DFT results

beta-Ga2O3 in C2/m, Hf on Ga's site next to Li on Ga's site, charge +1, spin 1, on the Ga site with 4 O at a mean 1.84 Å and the Ga site with 6 O at a mean 2.00 Å, about C1 symmetry, nucleus: Ga with 4 O at 1.82 to 1.89 Å, 3.55 Å from the atom with the most spin by HSE06 hybrid DFT (remark: the isotropic part lacks core polarization) → gallium-69 hyperfine parameter along the principal axis of weakest coupling -39.2 MHz, intermediate-magnitude principal value of the ⁶⁹Ga hyperfine tensor -40.8 MHz, largest-magnitude principal value of the ⁶⁹Ga hyperfine tensor -41.7 MHz
3C-GaP, P_Ga center, charge -1, spin 1/2, about C3v symmetry, nucleus: Ga with 4 P at 2.35 to 2.37 Å, 3.99 Å from the atom with the most spin, mean of 6 alike by HSE06 hybrid DFT (remark: the isotropic part lacks core polarization) → gallium-69 hyperfine parameter along the principal axis of weakest coupling -11.8 MHz, intermediate-magnitude principal value of the ⁶⁹Ga hyperfine tensor -14.2 MHz, largest-magnitude principal value of the ⁶⁹Ga hyperfine tensor -16.2 MHz